{"formula": "α-ThSi2-type LaSi2", "xc": "LDA", "lowest optical phonon at the zone centre (negative if imaginary) [cm⁻¹]": 112.0}
{"formula": "PbGeO4", "sg": "I41md", "xc": "PET-OMat-S (machine-learned potential)", "lowest optical phonon at the zone centre (negative if imaginary) [cm⁻¹]": -77.54}
{"formula": "Pd4InGaAl4", "sg": "C2/m, monoclinic", "xc": "MACE-MPA-0 (machine-learned potential)", "lowest optical phonon at the zone centre (negative if imaginary) [cm⁻¹]": 46.78}
{"formula": "Cs2LiAlCl6", "sg": "P-3m1, trigonal", "xc": "GGA-PBEsol", "lowest optical phonon at the zone centre (negative if imaginary) [cm⁻¹]": 37.95, "mean electronic relative permittivity": 2.895, "long-wavelength refractive index (mean over directions)": 1.702, "birefringence (extraordinary less ordinary index)": -0.001}
{"formula": "Hf3TaAs", "sg": "Pm-3m, cubic", "xc": "GGA-PBEsol", "lowest optical phonon at the zone centre (negative if imaginary) [cm⁻¹]": -74.80}
{"formula": "Zn5Ag", "sg": "P4/mmm, tetragonal", "xc": "MACE-MPA-0 (machine-learned potential)", "lowest optical phonon at the zone centre (negative if imaginary) [cm⁻¹]": 39.63}
{"formula": "Zn7Sn3", "sg": "C2/m", "xc": "GGA-PBEsol", "lowest optical phonon at the zone centre (negative if imaginary) [cm⁻¹]": 20.03}
{"formula": "TaIrSi", "sg": "F-43m, cubic", "xc": "HSE06", "lowest optical phonon at the zone centre (negative if imaginary) [cm⁻¹]": 204.8}
{"formula": "LaRhGa5", "sg": "P4/mmm", "xc": "GGA-PBEsol", "lowest optical phonon at the zone centre (negative if imaginary) [cm⁻¹]": 71.25, "resistivity from phonons at 300 K (in the basal plane) [μΩ cm]": 16.53, "resistivity from phonons at 300 K (along c) [μΩ cm]": 25.64, "electron-phonon coupling constant λ": 0.413, "electrons' mean free path at 300 K [nm]": 8.440}
{"formula": "HgZnTe2", "sg": "I-42d, tetragonal", "case": "at p = 1.5 GPa", "xc": "r²SCAN", "lowest optical phonon at the zone centre (negative if imaginary) [cm⁻¹]": 24.46}
{"formula": "Fe2Pd3Cu", "sg": "P4/mmm, tetragonal", "xc": "r²SCAN", "lowest optical phonon at the zone centre (negative if imaginary) [cm⁻¹]": 80.05}
{"formula": "MgPt2In", "sg": "I4/mmm, tetragonal", "xc": "GGA-PBEsol", "lowest optical phonon at the zone centre (negative if imaginary) [cm⁻¹]": 82.44}
{"formula": "Rh3Ru", "sg": "Pm-3m, cubic", "case": "lattice fixed to that of Rh3Co", "xc": "PET-OMat-S (machine-learned potential)", "lowest optical phonon at the zone centre (negative if imaginary) [cm⁻¹]": 181.8}
{"formula": "ZrRuI6", "sg": "P31m, trigonal", "xc": "rVV10", "lowest optical phonon at the zone centre (negative if imaginary) [cm⁻¹]": 39.35}
{"formula": "LaCuSn", "sg": "P63mc, hexagonal", "case": "lattice fixed to that of LaAuSn", "xc": "GGA-PBEsol", "lowest optical phonon at the zone centre (negative if imaginary) [cm⁻¹]": 65.17}
{"formula": "Al3B2Sb5", "sg": "R3m, rhombohedral", "xc": "GGA-PBEsol", "lowest optical phonon at the zone centre (negative if imaginary) [cm⁻¹]": 35.44}
{"formula": "TlCu2Bi", "sg": "Pmmn, orthorhombic", "xc": "HSEsol", "lowest optical phonon at the zone centre (negative if imaginary) [cm⁻¹]": 34.70}
{"formula": "InGaAlN3", "sg": "Cmc21", "xc": "PET-MAD-S 1.6 (machine-learned potential)", "lowest optical phonon at the zone centre (negative if imaginary) [cm⁻¹]": 87.70, "mean lattice thermal conductivity at 300 K [W/(m K)]": 62.52, "mean lattice thermal conductivity at 300 K with a single isotope of each element [W/(m K)]": 63.92}
{"formula": "TiPtRu2", "sg": "P4/mmm, tetragonal", "xc": "PET-OMat-S (machine-learned potential)", "lowest optical phonon at the zone centre (negative if imaginary) [cm⁻¹]": 108.5}
{"formula": "2H-CuAlO2", "xc": "rigid-ion Morse (force field)", "lowest optical phonon at the zone centre (negative if imaginary) [cm⁻¹]": -83.14}
{"formula": "B1 AlN", "case": "(110)-plane biaxial strain: -3%, cell clamped out of plane", "xc": "GGA-PBEsol", "lowest optical phonon at the zone centre (negative if imaginary) [cm⁻¹]": 514.5, "mean electronic relative permittivity": 4.980, "long-wavelength refractive index (mean over directions)": 2.232, "lab value": "unstrained AlN (P63mc): electronic permittivity = 4.6; unstrained AlN (phase not stated): refractive index = 2.2 (visible light)"}
{"formula": "Be3CdS2Se2", "sg": "R3m, rhombohedral", "xc": "r²SCAN", "lowest optical phonon at the zone centre (negative if imaginary) [cm⁻¹]": 43.67, "mean electronic relative permittivity": 5.625, "long-wavelength refractive index (mean over directions)": 2.372}
{"formula": "Cu4As", "sg": "I4/m, tetragonal", "xc": "GGA-PBEsol", "lowest optical phonon at the zone centre (negative if imaginary) [cm⁻¹]": 117.4}
{"formula": "MgPO3", "sg": "R-3, rhombohedral", "xc": "r2SCAN+D4", "lowest optical phonon at the zone centre (negative if imaginary) [cm⁻¹]": -316.3, "mean electronic relative permittivity": 4.750, "long-wavelength refractive index (mean over directions)": 2.179, "birefringence (extraordinary less ordinary index)": -0.081}
{"formula": "TiGe2", "sg": "I4/mmm, tetragonal", "case": "lattice fixed to that of MoGe2", "xc": "HSEsol", "lowest optical phonon at the zone centre (negative if imaginary) [cm⁻¹]": 156.0}
{"formula": "Nb5Fe", "sg": "P4/mmm, tetragonal", "xc": "GGA-PBEsol", "lowest optical phonon at the zone centre (negative if imaginary) [cm⁻¹]": 66.07}
{"formula": "CaMnSi2O6", "sg": "R-3, rhombohedral", "case": "[11-20] axis strained uniaxially by -1%", "xc": "rigid-ion Morse (force field)", "lowest optical phonon at the zone centre (negative if imaginary) [cm⁻¹]": 92.70}
{"formula": "4Hb-TaS2", "sg": "P63/mmc, hexagonal", "case": "biaxially strained by -1% in the (0001) plane", "xc": "rVV10", "lowest optical phonon at the zone centre (negative if imaginary) [cm⁻¹]": 18.70}
{"formula": "In5AlP4As2", "sg": "P3m1", "case": "+2.4% biaxial strain in the (0001) plane", "xc": "PET-MAD-S 1.6 (machine-learned potential)", "lowest optical phonon at the zone centre (negative if imaginary) [cm⁻¹]": 32.87}
{"formula": "Sn3Si2Ge", "sg": "Imm2, orthorhombic", "xc": "r²SCAN", "lowest optical phonon at the zone centre (negative if imaginary) [cm⁻¹]": 64.40}
{"formula": "GdSH", "sg": "P63/mmc, hexagonal", "xc": "PET-OMat-S (machine-learned potential)", "lowest optical phonon at the zone centre (negative if imaginary) [cm⁻¹]": 85.15}
{"formula": "CaMgGe", "sg": "P63/mmc", "xc": "HISS", "lowest optical phonon at the zone centre (negative if imaginary) [cm⁻¹]": -76.14}